Task: estimate the r2SCAN result for TbFeB in P4/nmm.
Answer: density 7.82 g/cm³, energy above competing phases 25 meV/atom and states at Fermi level 0.57 per eV per atom

Q: What does r2SCAN give for a (100)-oriented Cu$_2$ZnSiTe$_2$S$_2$ surface in C2?
A: The ionization potential is 4.73 eV.

Task: estimate the r2SCAN result for a (031)-oriented Y$_3$Pd$_2$Zn$_9$ surface in Immm.
Answer: work function 3.53 eV

Task: estimate the r2SCAN+DMFT at 600 K with a fixed double counting result for Co$_5$Ge in Cmmm.
Answer: daylight transmittance of a metal's 10 nm film by DMFT 23 %, paramagnet's gap in DMFT's optics 0.0 eV, weight of the conductivity under 0.5 eV by DMFT, as a share of the bands' 98 %, absorption coefficient at 5000 nm by DMFT 34.1 per μm, reflectance at 5000 nm by DMFT 87 % and solar absorptance of a flat surface by DMFT 32.9 %